First-principles data

We ran r2SCAN+rVV10 on polar orthorhombic (Pca21) HfO2 with Sr on 3.12% of the cation sites and compensating vacancies on 1.56% of the O sites ((001) film at 0% biaxial strain, one quasi-random Hf31SrO63 cell) and found that its average Bader charge of Sr is 1.59 e, its average Bader charge of Hf is 2.73 e and its average Bader charge of O is -1.37 e.

When P42/nmc-phase ZrO₂ whose cation sites are 3.12% Sr and whose O sites are 1.56% vacant, the vacancies compensating the dopant (clamped to the polar phase's (001) plane at -3% biaxial strain, in its own lowest orientation, one quasi-random Zr31SrO63 cell) is calculated with r2SCAN+rVV10, the average Bader charge of Sr is 1.58 e, the average Bader charge of Zr is 2.69 e and the average Bader charge of O is -1.35 e.